When monoclinic CdMnSe2 [Pm, No. 6] (+2% equibiaxial strain in (100)) is calculated with PBEsol, the magnetic moment is 0.00 μB/atom.

When zircon-type bismuth vanadate (under 12 GPa) is calculated with PBEsol, the volume change is -7.774 %.